First-principles data

formula	method	result
the reaction N(CH3)2* → CH3NCH2* + H* on Sc/Si-terminated ScSi(010) (axes c < a < b)	rev-vdW-DF2	C-H bond length in the transition state (breaking bond) 1.92 Å; magnitude of the imaginary vibrational wavenumber at the saddle point, slab kept rigid 599 cm⁻¹; q_Bader(ads) at the TS -0.89 e; ΔE_ZPE‡ for the forward reaction -0.19 eV
dissociation of adsorbed cyclo[C(CH2CH3)CH2CH2CH2CH] into cyclo[C(CH2CH3)CH2CH2CHCH]* and H* on Rh(111)	rev-vdW-DF2	C-H bond length in the transition state (breaking bond) 1.48 Å; magnitude of the imaginary vibrational wavenumber at the saddle point, slab kept rigid 869 cm⁻¹; q_Bader(ads) at the TS -0.05 e; ΔE_ZPE‡ for the forward reaction -0.14 eV
reaction MoCp2* + O* → Mo(cyclo[CCHCHCHCH])(Cp)* + OH* on Mo(111)	rev-vdW-DF2	C-H bond length in the transition state (breaking bond) 1.43 Å; length of the forming H-O bond in the transition state 1.24 Å; magnitude of the imaginary vibrational wavenumber at the saddle point, slab kept rigid 1372 cm⁻¹; q_Bader(ads) at the TS -2.17 e; ΔE_ZPE‡ for the forward reaction -0.15 eV
the reaction cyclo[C(O)CCHCHCHCHCHCH]* → cyclo[C(O)CCCHCHCHCHCH]* + H* on Cu(111)	rev-vdW-DF2	C-H bond length in the transition state (breaking bond) 1.66 Å; magnitude of the imaginary vibrational wavenumber at the saddle point, slab kept rigid 1021 cm⁻¹; q_Bader(ads) at the TS -0.99 e; ΔE_ZPE‡ for the forward reaction -0.21 eV